Computed values

| formula | symmetry | case | functional | remark | highest-frequency Γ mode without LO–TO splitting [cm-1] |
|---|---|---|---|---|---|
| H3SBr | R3m | +3% uniaxial strain along [1-100] | rVV10 | without LO-TO splitting | 2124 |
| B7P2As3Sb2 | R3m | - | DFT (PBEsol) | without LO-TO splitting | 759 |
| Al2Tl2OSe3 | P3m1 | - | HSE06 hybrid DFT | without LO-TO splitting | 446 |
| SnGe2Te3 | Cm | - | r2SCAN meta-GGA | without LO-TO splitting | 151 |
| Ta3In | Cmmm | - | PET-OMat-S (machine-learned potential) | without LO-TO splitting | 162 |
| wurtz-stannite Ag2CdSiS4 | - | - | DFT (PBEsol) | without LO-TO splitting | 513 |
| KNa2CdH5 | Immm | - | r²SCAN+D4 | without LO-TO splitting | 1417 |
| MgCuO2 | P4/mmm | - | r2SCAN meta-GGA | without LO-TO splitting | 720 |